Calculated properties

| Crystal | Symmetry | Functional | Result |
|---|---|---|---|
| SnON | C2/m, monoclinic | r²SCAN+rVV10 | electron mass (along a) 0.66 m_e; electron mass (along b) 0.73 m_e; electron mass (normal to the ab plane) 1.1 m_e |
| RbPbBr2Cl | I4/mcm, tetragonal | r²SCAN+rVV10 | distance to the next valence band 1.59 eV |
| Y5AgS8 | I-4, tetragonal | DFT-r2SCAN | electrons per atom (filled shells, Ag 4d) 9.9; band centre from the valence band top (filled shells, Ag 4d) -2.87 eV; electrons per atom (filled shells, Y 4d) 1.8; electrons per atom (filled shells, S 3p) 4.8; band centre from the valence band top (filled shells, S 3p) -2.63 eV |
| BaMgAu2Sn | I-4m2, tetragonal | DFT-r2SCAN | states at the Fermi level per eV per atom of its element (Ba 5d) 0.60; states at the Fermi level per eV per atom of its element (Au 5d) 0.084; states at the Fermi level per eV per atom of its element (Sn 5s) 0.031; states at the Fermi level per eV per atom of its element (Sn 5p) 0.75 |